DFT results

crystal; system; functional; remark; transition level above valence band of amorphous In2O3 (+2/+1) [eV]
Mg on In's site with added H near the interface of amorphous HfO2 on amorphous In2O3; 3.0 Å into the amorphous In2O3 from interface 1; TASK; "one site in one model; a metastable level in HSE06; the glass itself may hold the carrier; its depth differs with its charge; the same calculation in HSE06 missed its lab check"; 0.21